Calculated properties

RbNiAs in C2/m by r²SCAN => theoretical density 4.36 g/cc, energy relative to the most stable decomposition products 6 meV per atom, cohesive energy 3.18 eV atom⁻¹, N(E_F) 0.41 per eV per atom